Simulation summary

ordered Si0.1Ge0.9 in I-4m2, under uniaxial strain of +1.6% in the [110] direction / PET-OMAD-S (machine-learned potential) (remark: without LO-TO splitting) / highest Γ-point phonon frequency 376 1/cm
SrHfIrAl in F-43m / vdW-DF3-opt1 (remark: without LO-TO splitting) / highest Γ-point phonon frequency 265 1/cm
CaO2 in Immm / HSE (remark: without LO-TO splitting) / highest Γ-point phonon frequency 962 1/cm
FeGa in Cmcm / PET-OMat-S (machine-learned potential) (remark: not the ground state; without LO-TO splitting) / highest Γ-point phonon frequency 273 1/cm
InGaAl2P4 in I-4 / r²SCAN (remark: without LO-TO splitting) / highest Γ-point phonon frequency 448 1/cm
Cs2PbSe2O8 in R-3m / LDA (remark: without LO-TO splitting) / highest Γ-point phonon frequency 882 1/cm
W5Pt in Cmmm / HSE (remark: without LO-TO splitting) / highest Γ-point phonon frequency 204 1/cm
TiVSi2 in Pmc21 / PET-OMat-S (machine-learned potential) (remark: without LO-TO splitting) / highest Γ-point phonon frequency 471 1/cm